With DFT (r2SCAN), we obtain for W segregated at the fcc Ir Σ5 (310)[001] symmetric tilt GB (1.07 solute atoms per nm²) (remark: this method missed its lab check) a segregation energy at the most stable site, relative to the most stable site in bulk Ir (negative = bound) of -0.32 eV.